First-principles data

We ran GGA-PBEsol on monoclinic Sn₅Te₆ (#12) and found that its V/N is 32 A^3/atom.
We ran r²SCAN on triclinic MoFe₂Co₂ (#2) and found that its a is 2.883 Å, its lattice parameter b is 4.810 Å, its unit-cell parameter c is 4.849 Å, its ρ is 8.823 g/cc, its average nearest-neighbor distance is 2.473 Å and its average bond length from Fe to its 14 closest atoms is 2.680 Å.
When tetragonal Nb₄Sn₃(101) surface (#139) (7.0 Å slab) is calculated with PET-OMat-S (machine-learned potential), the γ_surf is 1.5 J m⁻².
When Pt3Bi4Te2 (P31m) is calculated with LDA, the near-Fermi-level density of states (DOS, window half-width ≈ 0.4 eV) is 0.458 states/eV per atom.